DFT results

CaGdAlO4 [I4mm] by r2SCAN => ΔHf -3.47 eV/atom
Pt7Mn3 [C2/m, monoclinic] by r2SCAN => ΔHf -0.55 eV/atom
YbKAsO4 [R-3, rhombohedral] by r2SCAN => ΔHf -2.21 eV/atom
HfMnAu4 [C2/m] by r2SCAN => ΔHf -0.47 eV/atom
MnV3O8 [C2] by r²SCAN+U => ΔHf -2.27 eV/atom
TlSn2Br6 [C2/m] by r²SCAN+rVV10 => ΔHf -0.77 eV/atom
Ba8Fe8O21 [P1] by r²SCAN+U => ΔHf -2.30 eV/atom
CuTlK2F6 [Fm-3m, cubic] by r2SCAN => ΔHf -2.33 eV/atom
ZnPt2CaSr [Imm2, orthorhombic] by r2SCAN => ΔHf -0.88 eV/atom
Rh2CoFe [P4/mmm, tetragonal] by r2SCAN => ΔHf -0.12 eV/atom
Gd3MoO7 [P212121] by r²SCAN+U => ΔHf -3.31 eV/atom
SnPb3Se4 [P4/mmm, tetragonal] by r²SCAN+rVV10 => ΔHf -0.61 eV/atom
RhCo2Ti6 [Immm, orthorhombic] by r2SCAN => ΔHf -0.31 eV/atom
CsK2PuBr6 [P21/c] by r²SCAN+U => ΔHf -2.01 eV/atom
GaGdRb2Si4O12 [C2/c, monoclinic] by r2SCAN => ΔHf -2.94 eV/atom
NaGa2VO6 [C2/c] by r2SCAN => ΔHf -2.24 eV/atom